Q: What does SCAN+rVV10 give for In at the Ag position (InAg) in Ag2 Al8 Cu3 (space group Cmmm, No. 65) (1/4 substitution) (remark: doubtful: it includes the strain energy of another functional's geometry)?
A: The substitution energy is 1.50 eV.

Q: What does PET-OMat-S (machine-learned potential) give for W at the Ir position (WIr) in L10 NbIr (1/16 substitution)?
A: The substitution energy is 2.10 eV.

Q: What does r²SCAN+SOC give for Ag1 Ti3 (space group P4/nmm, No. 129)?
A: The density of states within about 0.4 eV of the Fermi level is 1.095 states/eV per atom.

Q: What does DFT-r2SCAN give for Al5 Ca1 Ni1 Pd1 (space group Imm2, No. 44)?
A: The density of states within about 0.4 eV of the Fermi level is 0.328 states/eV per atom.

Q: What does SevenNet-l3i5 (machine-learned potential) give for Rh at the Y position (RhY) in AlB2-type YB₂ (1/8 substitution)?
A: The substitution energy is 1.51 eV.

Task: estimate the WC result for Be1 S2 Te2 Zn3 (space group Cmm2, No. 35) (remark: doubtful: it includes the strain energy of another functional's geometry).
Answer: energy of mixing from BeZn3Te4 and BeZn3S4 in the P-43m structure 69.51 meV/atom

Task: estimate the optPBE-vdW result for Cd1 Sn1 Te4 Zn2 (space group C2/m, No. 12).
Answer: density of states within about 0.2 eV of the Fermi level 0.172 states/eV per atom

Task: estimate the DFT-r2SCAN result for the (001) face of Au1 O3 Ra2 (space group Immm, No. 71) (13.4-Å-thick slab).
Answer: density of states within about 0.2 eV of the Fermi level 0.068 states/eV per atom

Task: estimate the DFT-PBEsol result for Sr substituting for Bi in rhombohedral Bi (space group R-3m) (1 in 32) (remark: doubtful).
Answer: substitution energy -1.10 eV

Q: What does DFT-r2SCAN give for In at the Ge position (InGe) (site 3 of 3) in Cu3 Ge5 K2 O14 (space group P1̄, No. 2) (1/5 substitution)?
A: The substitution energy is 1.94 eV.

Task: estimate the DFT-r2SCAN result for the (010) face of Na1 P1 Se3 (space group C2/m, No. 12) (11.5-Å-thick slab).
Answer: ionization energy 4.67 eV

Q: What does MACE-MPA-0+D3(BJ) (machine-learned potential) give for a neutral Pt self-interstitial (Ptᵢ) in Cs2 H4 Pt1 (space group P4₂/mnm, No. 136) (relative to the pure elements, supercell of 28 atoms)?
A: The defect formation energy is 1.91 eV.